According to DFT (r2SCAN), Ag1 Cu3 Zn4 (space group P4/mmm) (-0.75% uniaxial strain along [001]) (remark: doubtful: the k-mesh, or the interpolation on it, may be too coarse) has an energy relative to the unstrained structure of 0.169 meV per atom and a longitudinal stress in uniaxial tension (+) or compression (−) of -0.578 GPa.
At the DFT (r2SCAN) level, ordered Cs0.5Rb0.5PbBr3 (space group P4/mmm) shows a calculated band gap of 2.03 eV.
According to DFT (r2SCAN), Pb3 S1 Se1 Sn1 Te2 (space group Pmm2) (-1.6% biaxial strain in the (001) plane) (remark: doubtful: the cell may not be fully relaxed) has an energy relative to the unstrained structure of 5.132 meV per atom.
At the DFT-PBEsol level, Au1 Bi1 In1 Ni3 (space group P-6m2) shows a near-Fermi-level density of states (DOS, window half-width ≈ 0.2 eV) of 0.547 states/eV per atom.
According to MACE-MPA-0 (machine-learned potential), Ba2PtPdPb4 (space group Amm2) (remark: without LO-TO splitting) has a highest Γ-point phonon frequency of 107 1/cm.
At the HISS level, Pb1 S2 Sn1 (space group Amm2) (remark: doubtful: the k-points may have missed a band edge, or a crossing of bands) shows a calculated lowest direct bandgap of 1.913 eV.
According to DFT (r2SCAN), Ca2 Cu2 O2 S2 Zn1 (space group I4/mmm) (+3% biaxial strain in the (100) plane) has a lattice parameter c of 17.59 Å, a density of 4.485 g/cm3, an average nearest-neighbor distance ⟨d_NN⟩ of 2.257 Å, a minimum distance from O to its nearest neighbors of 1.923 Å, a longest O bond length in the first coordination shell of 2.018 Å and a perpendicular strain ε_⊥ along the (100) normal of -1.867 %.
According to vdW-DF-cx, Co2 Ga1 Pt1 Sc4 (space group R-3m) (remark: doubtful: it includes the strain energy of another functional's geometry) has a formation energy from the elements of -0.64 eV/atom.
According to DFT (LDA), SrLi2Pt (space group Cmcm) has a V/N of 20.8 Å3/atom.
According to DFT (r2SCAN), O8 P2 Rb1 Ta1 (space group C2/m) (+0.5% uniaxial strain along [001]) has an energy relative to the unstrained structure of -0.060 meV per atom and a longitudinal stress in uniaxial tension (+) or compression (−) of 0.170 GPa.
At the vdW-DF-cx level, ordered Cs0.5K0.5Te0.5Se0.5 (space group P3m1) shows a directionally averaged hole effective mass (harmonic mean) of 1.630 m_0.
According to DFT (LDA), Ge2 V1 (space group P6222) (+1% biaxial strain in the (0001) plane) (remark: doubtful: the average over energy may be far from the value at the Fermi level itself, and can even change the other way) has a near-Fermi-level density of states (DOS, window half-width ≈ 0.2 eV) of 0.610 states/eV per atom.
At the rSCAN level, β-V2O5 (+2% biaxial strain in the (001) plane, other dimensions held) shows a calculated band gap of 1.58 eV. In experiments on V2O5 (phase not stated), the optical gap is 2.2 eV (undoped).
At the HSE06+D3 level, C1 Cl3 F1 (space group Pnma) (at 6 GPa) shows a calculated band gap of 6.60 eV.
At the PET-OMat-S (machine-learned potential) level, C1 Ge5 Nb1 Si5 (space group P3m1) shows a V/N of 20.1 Å3/atom.
According to DFT (LDA), Fe1 Ni6 W1 (space group P4/mmm) (at 2.5 GPa) has a near-Fermi-level density of states (DOS, window half-width ≈ 0.2 eV) of 1.252 states/eV per atom, a spin polarization ratio near the Fermi energy of -44.71 % and a max. atomic spin moment m_s of 2.791 μ_B.
According to DFT-PBEsol, BaRhRuSn2 (space group P4/nmm) has a calculated band gap of 0.00 eV.
According to PET-OMat-S (machine-learned potential), Cu3 Ru2 (space group R-3m) has a G_VRH of 77.22 GPa, a Young's modulus E in the Hill approximation of 202.4 GPa, a stiffness matrix element C11 of 320.9 GPa, a stiffness matrix element C12 of 121.2 GPa, a stiffness matrix element C13 of 109.8 GPa and a stiffness matrix element C33 of 284.8 GPa.
At the DFT (r2SCAN) level, C4 Nb2 Si1 Zr1 (space group R3m) shows a V/N of 11.0 Å3/atom.
According to DFT (r2SCAN), ordered In0.5Al3.5NP3 (space group Pmm2) has a calculated band gap of 0.00 eV.
According to TASK, ordered GeTe0.5S1.5 (space group C2) (+1% uniaxial strain along [010], other dimensions held) has a calculated band gap of 2.50 eV.
At the r2SCAN+D4 level, Bi1 F1 O1 (space group R-3m) (+1.5% shear strain between [1-100] and [0001]) shows a calculated lowest direct bandgap of 3.658 eV. Measurements on unstrained Bi1 F1 O1 (matlockite (PbFCl) type, P4/nmm) find a band gap of 3.6 eV.
At the SG4 level, Cs2 O4 U1 (space group Cmmm) (+3% uniaxial strain along [100], other dimensions held) shows an energy relative to the unstrained structure of 2.114 meV per atom and a longitudinal stress in uniaxial tension (+) or compression (−) of 1.032 GPa.
At the DFT-PBEsol level, K1 Lu1 Te4 (space group P4/nbm) shows a V/N of 32.3 Å3/atom.